r2SCAN+rVV10 gives Pm-3m FeNi3(110) on Fm-3m NiO(100) a shortest distance across of 1.98 Å and an interface dipole of 0.38 eV.

r2SCAN+rVV10 predicts that cubic ScAl3(100) on orthorhombic BiInO3(110) has a shortest distance across of 1.81 Å and an interface dipole of 0.57 eV.

r2SCAN+rVV10 gives TiSi2(111) (Fddd) on rhombohedral TlBiTe2(10-14) a shortest distance across of 2.68 Å and an interface dipole of 0.45 eV.

r2SCAN+rVV10 predicts that bct In(101) on cubic TiPtGe(110) has a shortest distance across of 2.72 Å and an interface dipole of -0.19 eV.